Computed values

C16 CuAl2, Sn substituting for Cu (SnCu) by PBEsol (remark: not checked against measurements) → trace of the relaxation volume tensor 19.3 Å³, formation energy sensitivity to equibiaxial tensile strain in the (001) plane, ∂E_form/∂ε -114 meV/%, ∂E_form/∂ε for [100] uniaxial loading with free lateral relaxation, tensile strain positive -37 meV/%
As vacancy near the Al2O3/cation-terminated In0.5Ga0.5As(001) interface, in In0.5Ga0.5As, 4.8 Å from Al2O3/In0.5Ga0.5As interface 2, lower cation-terminated In0.5Ga0.5As(001) face, site coordinated by 2 Ga and 2 In by HSE06 (remark: one site in one model; one charge is only metastable; this method missed its lab check; includes rebonding) → ΔQ (+3/+1) 21.9 amu^½ Å
amorphous HfO2 with 6.7 OH per nm², after replacing 0.8 OH per nm² by Br, reaction OH(surface) + HBr(g) → Br(surface) + H2O(g), 1.20 nm² cell by RPBE//r2SCAN+rVV10 (remark: not checked against measurements; one patch of a glass that a learned potential made) → mean energy change of the reaction on going from zero to this coverage -0.66 eV
Al(Me-amd)(CH3)2 adsorbed on Ru(10-15), Me-amd: N,N'-dimethylacetamidinate by optB88-vdW//rev-vdW-DF2 (remark: the same calculation in rev-vdW-DF2 missed its lab check on binding energies; some starts fell apart, so it may be short-lived) → harmonic Gibbs free energy of adsorption at 10 Pa and 200 °C -1.27 eV, harmonic Gibbs free energy of adsorption at 10 Pa and 300 °C -0.92 eV, harmonic Gibbs free energy of adsorption at 10 Pa and 400 °C -0.57 eV
Ag solute at the Σ5(210)[001] STGB in bcc Mo, 0.89 nm² per solute atom by r²SCAN (remark: only its sign was checked against measurements) → Rice-Wang embrittlement energy per solute atom, signed negative for embrittlers and positive for cohesion enhancers, solute at its lowest-energy site on either fracture surface -1.51 eV, ΔW_sep per unit area with the solute on its preferred fracture surface, at the most stable site -0.27 J m-2
amorphous indium gallium oxide with an atomic In:Ga ratio of 1:5, Ga atom (bonded to 5 O; 3.88 Å from the defect) at an O vacancy holding one H (charge +1; as H on metal; the missing O was bonded to 3 Ga; nearest metals Ga at 2.0 Å, Ga at 2.2 Å, Ga at 2.7 Å, Ga at 3.0 Å and Ga at 3.3 Å) by r²SCAN (remark: such values missed their lab check; a learned potential made the glass; includes a lasting rearrangement of the glass) → ⁷¹Ga quadrupole coupling constant (C_Q) 17.6 MHz, quadrupole asymmetry parameter η 0.16
amorphous SiO2 with 4.1 OH per nm², reaction [C2F3O2]* + Mo(CO)6 → [C2F3O2]Mo(CO)5* + CO at a full inhibitor layer of CF3COOH (bound by CF3COOH + OH* → C2O2F3* + H2O; 3.4 per nm²), less one molecule per cell,, 1.45 nm² cell, gas at 10 Pa by transition-state theory on rev-vdW-DF2//r2SCAN+rVV10 (remark: not checked against measurements; an unconfirmed saddle; one patch of a glass that a learned potential made; the slab has a lower form; with estimated vibrations) → base-10 logarithm of the unimolecular rate constant from the adsorbed state in s⁻¹ at 250 °C -0.9
NbSi2 (10-12) (space group #181), outer planes as cut: NbSi/Si/Si/Si at depths of 0.0/0.4/0.8/0.9 Å by RPBE//rev-vdW-DF2 (remark: not checked against measurements; the surface reconstructs far from this termination) → specific surface energy (at mid-range chemical potentials) 2.11 J m-2
amorphous indium zinc oxide with an atomic In:Zn ratio of 2:1, In atom (bonded to 6 O; to 5 O without the defect; 2.64 Å from the defect) at interstitial H (charge -1; as a hydroxyl; nearest metals In at 2.6 Å, Zn at 2.7 Å, In at 2.7 Å, In at 2.7 Å and Zn at 2.8 Å) by r²SCAN (remark: such values missed their lab check, which had only other elements; a learned potential made the glass; it may ionize in a larger cell; metals trap two of the electrons, and in HSE06 such forms are almost never as stable as charge +1) → quadrupole coupling constant C_Q of ¹¹⁵In 208 MHz, quadrupole asymmetry parameter η 0.80
a-Si3N4 surface model with 4.3 NH2 sites and 4.3 NH sites per nm², etch step (*N)3Si(NH2) + HCl(g) → (*N)3SiCl + NH3(g) (HCl replacing NH2), initial d(Si-N) = 1.72, 1.75, 1.77, 1.77 Å at the reacting Si, 1.72 Å bond broken, cell area 1.16 nm² by r2SCAN+rVV10 (remark: one patch of a glass that a learned potential made; one site of one small amorphous model; the surface is metastable, as it has a lower form) → energy of the highest occupied state of the initial slab, referenced to vacuum -4.52 eV, lowest unoccupied level of the slab relative to the vacuum level before reaction -0.78 eV
zinc-blende GeSi (space group #216), Au substituting for Si (AuSi), ordered model, q = -1, without phonon-carrier scattering by HSE06 (partly with r2SCAN force constants) + T-matrix and Boltzmann transport (remark: the same calculation in r2SCAN missed its lab check on dopants that give free carriers; rough, as its electronic state depends on the k-points; the real, disordered material conducts heat much less well; the force constants are rough) → defect concentration at which κ_latt(300 K) is 10% below its defect-free value 3.9e+17 cm⁻³, defect concentration at which κ_latt(300 K) is 50% below its defect-free value 1.1e+19 cm⁻³
Al0.75Sc0.25N:Ca,Zr (4.17 and 4.17 cat%, respectively), layered hexagonal structure with the layers fixed flat, fully relaxed, single Al32Sc12Zr2Ca2N48 SQS by r2SCAN+rVV10 (remark: not checked against measurements) → total energy difference with respect to the wurtzite phase 98.0 meV per formula unit